Calculated properties

[r2SCAN] Sr4PbTe3Se2 (space group Cm) (remark: doubtful): effective mass of electrons = 0.20 m_0
[PBEsol] LiRhSSe (space group R3m, #160): effective mass of electrons = 0.31 m_0
[rVV10] AsS5F (space group P1): effective mass of electrons = 0.78 m_0
[PBEsol] Ca₂CuO₂Br (space group R-3m, #166) (remark: doubtful): effective mass of electrons = 1.03 m_0
[LDA] Al₂TeSe₄ (space group I4/m, #87) (remark: doubtful): effective mass of electrons = 1.10 m_0
[r2SCAN] Cd₃HgZn₂TeSe₅ (space group Cm, #8): effective mass of electrons = 0.08 m_0
[PBEsol] CdMg₂S₂Se (space group R3m, #160): effective mass of electrons = 0.18 m_0
[r2SCAN] AgSr2Br5 (space group C2/c): effective mass of electrons = 0.35 m_0
[HSE06] SrSiSO6 (space group P312): effective mass of electrons = 0.58 m_0
[MN15-L] BaSn₂S₃ (space group I4/mmm, #139): effective mass of electrons = 0.16 m_0
[PBEsol] Ba₂YK₅S₆ (space group C2/m, #12): effective mass of electrons = 0.48 m_0
[mTASK] SrB₂C₂ (space group I4/mcm, #140): effective mass of electrons = 1.02 m_0
[LDA] MgGa₂GeN₄ (space group Pm, #6): effective mass of electrons = 0.20 m_0
[PBEsol] CdBe₃SeTe₃ (space group Amm2, #38): effective mass of electrons = 0.20 m_0
[r2SCAN+D3(BJ)] Cs₂NaInBr₂Cl₄ (space group I4/mmm, #139): effective mass of electrons = 0.43 m_0
[HSE06] CsLi2Sb (space group Amm2): effective mass of electrons = 0.26 m_0
[TASK] Li3Au3HF5 (space group Cm): effective mass of electrons = 1.32 m_0
[PBEsol] ordered Mg₀.₂₅Cd₀.₂₅Zn₀.₅Te (space group P-42m, #111): effective mass of electrons = 0.10 m_0
[r2SCAN] Ni₃V₂O₈ (space group P-1, #2): effective mass of electrons = 2.08 m_0
[LDA] ZnSnO₃ (space group C2/m, #12): effective mass of electrons = 0.17 m_0
[HSE06] CaIn₂S₃O (space group Cm, #8): effective mass of electrons = 0.28 m_0
[PBEsol] Cs2RbIrH6 (space group Fm-3m): effective mass of electrons = 0.74 m_0
[LDA] SnPbSi2O8 (space group Cmm2): effective mass of electrons = 0.23 m_0
[r2SCAN+D3(BJ)-ATM] MgGa₂SnN₄ (space group I-42m, #121): effective mass of electrons = 0.16 m_0